At the rev-vdW-DF2 level, a substitutional Mo impurity at the Ti site (MoTi) in D022 TiAl<sub>3</sub> (No. 139) (1 out of 9) shows a density of electronic states g(E) within roughly 0.4 eV on either side of the Fermi level of 0.415 states/eV per atom.
At the HISS level, a substitutional Re impurity at the Sc site (ReSc) in rocksalt ScSe (Re doping level: 6.25%) shows a density of electronic states g(E) within roughly 0.4 eV on either side of the Fermi level of 0.399 states/eV per atom.
According to BLYP, the yttrium tantalum niobium silicide Y<sub>2</sub>TaNbSi<sub>2</sub> (No. 115) has a density of electronic states g(E) within roughly 0.4 eV on either side of the Fermi level of 0.796 states/eV per atom.
According to r²SCAN, Re substituting for W in TiNbWAl5 (P4/mmm) (1 in 4) has a density of electronic states g(E) within roughly 0.4 eV on either side of the Fermi level of 0.554 states/eV per atom.
According to r²SCAN, the strontium palladium antimonide SrPd<sub>2</sub>Sb (No. 62) has a density of electronic states g(E) within roughly 0.4 eV on either side of the Fermi level of 0.304 states/eV per atom.
According to r2SCAN+SOC, the platinum copper antimonide Pt<sub>6</sub>Cu<sub>5</sub>Sb (No. 71) has a density of electronic states g(E) within roughly 0.4 eV on either side of the Fermi level of 0.428 states/eV per atom.
At the PBEsol level, a substitutional Mn impurity at the Ru site (MnRu) in RuRhPt<sub>2</sub>Al<sub>4</sub> intermetallic (No. 99) (1 out of 4) shows a density of electronic states g(E) within roughly 0.4 eV on either side of the Fermi level of 0.369 states/eV per atom, a spin polarisation in the vicinity of the Fermi level of -19.01 %, a total spin magnetic moment of the cell of 1.046 Bohr magnetons and a maximum spin magnetic moment on a single atom of 1.270 Bohr magnetons.
At the r²SCAN level, ordered Hf<sub>2.5</sub>Ti<sub>2.5</sub>Ge<sub>3</sub> (No. 38) shows a density of electronic states g(E) within roughly 0.4 eV on either side of the Fermi level of 0.552 states/eV per atom.
According to r2SCAN+rVV10, MoMnFeGa intermetallic (No. 216) has a density of electronic states g(E) within roughly 0.4 eV on either side of the Fermi level of 0.373 states/eV per atom.
At the r²SCAN level, P substituting for Ge (next to 4 Ge) in SnGe3 (R3m) (4.76% P) shows a density of electronic states g(E) within roughly 0.4 eV on either side of the Fermi level of 0.159 states/eV per atom.
According to GAM, a substitutional I impurity at the Se site (ISe) (site 3 of 3) in NbMo<sub>3</sub>S<sub>2</sub>Se<sub>6</sub> (No. 187) (1 out of 18) has a density of electronic states g(E) within roughly 0.4 eV on either side of the Fermi level of 0.368 states/eV per atom.
According to BEEF-vdW, Y<sub>5</sub>Ag<sub>2</sub>In intermetallic (No. 140) has a density of electronic states g(E) within roughly 0.4 eV on either side of the Fermi level of 1.284 states/eV per atom.
According to HSE06, a substitutional Sb impurity at the S site (SbS) (site 1 of 2) in cesium cobalt sulfide CsCoS<sub>2</sub> (No. 71) (1 out of 16) (remark: doubtful: the cell isn't fully relaxed) has a density of electronic states g(E) within roughly 0.4 eV on either side of the Fermi level of 0.020 states/eV per atom, a total spin magnetic moment of the cell of 27 Bohr magnetons and a maximum spin magnetic moment on a single atom of 2.752 Bohr magnetons.
According to HISS, Ca substituting for Nb in NbRh3 (Pm-3m) (25% Ca) has a density of electronic states g(E) within roughly 0.4 eV on either side of the Fermi level of 0.492 states/eV per atom.
According to HSE06, CaCu4Al7Pb (P1) (middle pair) has a density of electronic states g(E) within roughly 0.4 eV on either side of the Fermi level of 0.228 states/eV per atom.
At the HISS+SOC level, a substitutional Pd impurity at the Ru site (PdRu) in SrRu<sub>2</sub>GeP (No. 107) (1 out of 10) shows a density of electronic states g(E) within roughly 0.4 eV on either side of the Fermi level of 0.266 states/eV per atom.
According to PBEsol, neutral Nb on the Hf site (NbHf) (11-fold site) in Hf<sub>6</sub>NbSn<sub>2</sub> intermetallic (No. 157) (27 atoms per supercell) has a density of electronic states g(E) within roughly 0.4 eV on either side of the Fermi level of 0.795 states/eV per atom.
According to HSE06, a substitutional Mn impurity at the Mg site (MnMg) in Mg<sub>3</sub>Pd<sub>2</sub>AuGa<sub>3</sub> intermetallic (No. 189) (1 out of 9) has a density of electronic states g(E) within roughly 0.4 eV on either side of the Fermi level of 0.256 states/eV per atom, a spin polarisation in the vicinity of the Fermi level of -0.40 %, a total spin magnetic moment of the cell of 4.538 Bohr magnetons and a maximum spin magnetic moment on a single atom of 4.507 Bohr magnetons.
According to LDA, a substitutional W impurity at the Ta site (WTa) in tantalum niobium molybdenum phosphide TaNbMoP<sub>3</sub> (No. 156) (1 out of 4) has a density of electronic states g(E) within roughly 0.4 eV on either side of the Fermi level of 0.382 states/eV per atom.
At the optB88-vdW level, a neutral missing Ca atom (VCa) in BaCaCuBiO<sub>5</sub> (No. 99) (36 atoms per supercell) shows a density of electronic states g(E) within roughly 0.4 eV on either side of the Fermi level of 0.241 states/eV per atom.
According to r2SCAN+SOC, a neutral missing C atom (VC) (site 1 of 2) in Ta<sub>5</sub>C<sub>2</sub>N<sub>3</sub> (No. 8) (30 atoms per supercell) has a density of electronic states g(E) within roughly 0.4 eV on either side of the Fermi level of 0.403 states/eV per atom.
At the r2SCAN+rVV10 level, Ga substituting for Sn in TiRhCoSn (F-43m) (1 in 8) (remark: not the ground state) shows a density of electronic states g(E) within roughly 0.4 eV on either side of the Fermi level of 0.263 states/eV per atom, a spin polarisation in the vicinity of the Fermi level of 82.72 %, a total spin magnetic moment of the cell of 15 Bohr magnetons and a maximum spin magnetic moment on a single atom of 1.604 Bohr magnetons.
According to r2SCAN+SOC, BaIrIn<sub>4</sub> intermetallic (No. 51) has a density of electronic states g(E) within roughly 0.4 eV on either side of the Fermi level of 0.352 states/eV per atom.
According to r²SCAN, Fe4GaAl5 (P4/mmm) has a density of electronic states g(E) within roughly 0.4 eV on either side of the Fermi level of 0.511 states/eV per atom, a spin polarisation in the vicinity of the Fermi level of -39.68 % and a maximum spin magnetic moment on a single atom of 2.025 Bohr magnetons.
According to r2SCAN+SOC, neutral Sn on the Y site (SnY) in Y<sub>4</sub>Sn<sub>3</sub> intermetallic (No. 220) (28 atoms per supercell) has a density of electronic states g(E) within roughly 0.4 eV on either side of the Fermi level of 0.368 states/eV per atom.
According to r²SCAN, a substitutional Zn impurity at the Fe site (ZnFe) (site 2 of 3) in Hf<sub>6</sub>Fe<sub>5</sub>Rh intermetallic (No. 12) (1 out of 10) has a density of electronic states g(E) within roughly 0.4 eV on either side of the Fermi level of 0.517 states/eV per atom, a spin polarisation in the vicinity of the Fermi level of 28.36 %, a total spin magnetic moment of the cell of 3.079 Bohr magnetons and a maximum spin magnetic moment on a single atom of 1.113 Bohr magnetons.
At the HSE06 level, Ga substituting for In in InSnSb2 (R-3m) (1 in 7) shows a density of electronic states g(E) within roughly 0.4 eV on either side of the Fermi level of 0.446 states/eV per atom.
According to r²SCAN, a neutral missing Mo atom (VMo) (site 2 of 3) in a sheet of niobium molybdenum sulfide NbMo<sub>3</sub>S<sub>8</sub> (36 atoms per supercell) has a density of electronic states g(E) within roughly 0.4 eV on either side of the Fermi level of 0.423 states/eV per atom.
At the PBEsol level, LaCo<sub>2</sub>SiP (No. 107) shows a density of electronic states g(E) within roughly 0.4 eV on either side of the Fermi level of 0.718 states/eV per atom, a spin polarisation in the vicinity of the Fermi level of 16.44 % and a maximum spin magnetic moment on a single atom of 0.566 Bohr magnetons.
At the N12 level, a substitutional P impurity at the Si site (PSi) (site 5 of 5) in Sn<sub>6</sub>Si<sub>5</sub>C (No. 8) (1 out of 15) shows a density of electronic states g(E) within roughly 0.4 eV on either side of the Fermi level of 0.177 states/eV per atom.
According to OFR2, Ba5Mg4In4 (C2/m) has a density of electronic states g(E) within roughly 0.4 eV on either side of the Fermi level of 0.827 states/eV per atom.
At the r2SCAN+SOC level, a substitutional vanadium impurity at the Zr site in zirconium zinc nitride Zr<sub>3</sub>Zn<sub>3</sub>N (No. 227) (1 out of 12) shows a density of electronic states g(E) within roughly 0.4 eV on either side of the Fermi level of 0.600 states/eV per atom.